{"compound": "Cl1 S3 Se8 Zr6", "system": "two-dimensional structure, intermediate defect pair", "method": "hybrid DFT (HSE06)", "remark": "doubtful: it includes the strain energy of another functional's geometry", "pairwise interaction energy ΔE_int (positive = repulsive) [eV]": 0.057}
{"compound": "Cu1 Mg1 P1", "space_group": "P6̄2m, no. 189", "method": "r2SCAN+rVV10", "formation energy [eV/atom]": -0.5}
{"compound": "Cl2 Cu1 O2 Sr2", "space_group": "I4/mmm, no. 139", "system": "Te at the Cl position, 1 out of 10", "method": "PET-OMAD-S (machine-learned potential)", "energy of substitution [eV]": 3.5}
{"compound": "rocksalt RbBr", "system": "S at the Br position, 1 out of 16", "method": "vdW-DF-cx", "net magnetic moment of the simulation cell (spin only) [μ_B]": 1, "largest local spin magnetic moment μ_spin [μ_B]": 0.851}
{"compound": "Pt2Au2Cu3", "space_group": "P-1", "system": "(001) surface, 12.3 Å film", "method": "DFT (PBEsol)", "calculated Eg [eV]": 0.0}
{"compound": "Cl5 Cs4 Tl1", "space_group": "I4, no. 79", "system": "(1 1 0) slab, slab thickness = 7.6 Å", "method": "hybrid DFT (HSE06)", "calculated minimum direct energy gap [eV]": 5.055}
{"compound": "Lu1 Pb2", "space_group": "I4/mmm, no. 139", "system": "(1 0 0) slab, slab thickness = 5.8 Å", "method": "PET-OMAD-S (machine-learned potential)", "surface energy γ [J/m²]": 0.7}
{"compound": "Hf3 Pd5", "space_group": "P4/mmm, no. 123", "system": "(1 1 0) slab, slab thickness = 7.2 Å", "method": "DFT (r2SCAN)", "work function [eV]": 4.2}
{"compound": "Ag1 Ni1 Ti1", "space_group": "I4mm, no. 107", "system": "(1 1 0) slab, slab thickness = 8.9 Å", "method": "DFT (PBEsol)", "work function [eV]": 4.5}
{"compound": "In1 Ni1 Sn1", "space_group": "F4̄3m, no. 216", "system": "neutral In-on-Ni antisite defect, 24-atom cell, chemical potentials of the pure elements", "method": "PET-OMat-S (machine-learned potential)", "defect formation enthalpy ΔHf [eV]": 1.8}
{"compound": "Cu1 Ni3 Ti2", "space_group": "P3̄m1, no. 164", "method": "EAM (force field)", "incompressibility [GPa]": 120}
{"compound": "WMoIr3Co3", "space_group": "P-6m2", "system": "Pd substituting for Co, 1 in 9", "method": "DFT (PBEsol)", "D(E) averaged from about 0.4 eV below to about 0.4 eV above EF [states/eV per atom]": 0.779, "electron spin polarization in an energy window around EF [%]": 1.31, "net magnetic moment of the simulation cell (spin only) [μ_B]": 3.911, "largest local spin magnetic moment μ_spin [μ_B]": 0.658}
{"compound": "Mo1 Se3 Te5 W3", "space_group": "Cm, no. 8", "system": "Bi at the Se position (site 3 of 3), 1 out of 6", "method": "M06-SX", "remark": "doubtful: a missing or small moment may come from starting with too little spin, or none", "net magnetic moment of the simulation cell (spin only) [μ_B]": 0.000, "largest local spin magnetic moment μ_spin [μ_B]": 0.000}
{"compound": "Hf1 Mg2 Pt3", "space_group": "P3̄m1, no. 164", "system": "neutral Mg monovacancy (next to 3 Hf, 3 Mg and 8 Pt), 36 atoms/cell", "method": "DFT (PBEsol)", "D(E) averaged from about 0.4 eV below to about 0.4 eV above EF [states/eV per atom]": 0.464}
{"compound": "Co3 Si1", "space_group": "I4/mmm, no. 139", "method": "DFT (PBEsol)", "electron spin polarization in an energy window around EF [%]": -65.56, "largest local spin magnetic moment μ_spin [μ_B]": 1.447}
{"compound": "Fe1 Pd1 Zr2", "space_group": "P4/mmm, no. 123", "method": "DFT (PBEsol)", "calculated Eg [eV]": 0.0}
{"compound": "HgTlCl", "space_group": "P4/nmm", "system": "(100) surface, 10.9 Å film", "method": "WC", "IP [eV]": 4.9}
{"compound": "KB6", "space_group": "Pm-3m", "system": "Se substituting for B, 1 in 24", "method": "DFT (LDA)", "remark": "doubtful: it includes the strain energy of another functional's geometry", "energy of substitution [eV]": -0.1}
{"compound": "Bi1 Ca2 Hf1 O6", "space_group": "C2/m, no. 12", "method": "SevenNet-0 (machine-learned potential)", "formation energy [eV/atom]": -2.6}
{"compound": "Cs1 S1 Se2 V1", "space_group": "P1̄, no. 2", "system": "(0 1 0) slab, slab thickness = 19.7 Å", "method": "r2SCAN+rVV10", "largest local spin magnetic moment μ_spin [μ_B]": 1.445}
{"compound": "Ge1 O4 Ra2", "space_group": "I4/mmm, no. 139", "system": "(0 0 1) slab, slab thickness = 6.7 Å", "method": "HSE12s", "calculated Eg [eV]": 3.0}
{"compound": "Ca3 N6 Y1 Zr2", "system": "thin (010)-oriented layer, ~10 Å thick ({11-20} of the parent hexagonal lattice)", "method": "hybrid DFT (HSE06)", "work function [eV]": 4.1}
{"compound": "As1 Cu1 Ga2 Se2", "space_group": "Cmc2₁, no. 36", "system": "(0 1 0) slab, slab thickness = 3.4 Å", "method": "vdW-DF", "IP [eV]": 5.2}
{"compound": "Ca3YAu4", "space_group": "Im-3m", "system": "Na substituting for Ca, 1 in 12", "method": "DFT (r2SCAN)", "unit-cell edge length a [Å]": 7.168, "average bond length at the dopant site (8 nearest neighbors) [Å]": 3.155, "atomic volume change ΔΩ/Ω0 [%]": -0.517}